DFT results

Calculations on Ir4BeAl3 (P4/mmm) with r²SCAN yield an enthalpy of formation of -0.96 eV/atom.